Calculated properties

Within r²SCAN+rVV10, triisobutylaluminium adsorbed on a full inhibitor layer of (dimethylamino)trimethylsilane (bound by SiMe3(NMe2) + H* → SiC3H9* + C2H7N; 2.8 per nm²) on amorphous SiO2 with 4.1 OH per nm² (1.45 nm² cell) (remark: one patch of a glass that a learned potential made; the slab has a lower form) is found to have a d_min(Al_molecule–H_inhibitor) of 2.33 Å, a z-position of the precursor Al relative to the top heavy atom of the undisturbed layer of 1.7 Å and a total Bader charge of the adsorbed molecule of 0.01 e.